r2SCAN+U run on orthorhombic CaLaTiO4 (Aem2, orthorhombic) finished: DOS effective mass m_d* of the conduction band = 2.6 m_e, effective DOS N_c (T = 300 K) = 1e+20 cm^-3, E(next same-spin CB) − E(lowest CB) = 0.09 eV, hole effective mass = 4.6 m_e, effective hole mass for density of states calculations = 7.5 m_e, effective density of states in the valence band at 300 K = 5.1e+20 cm^-3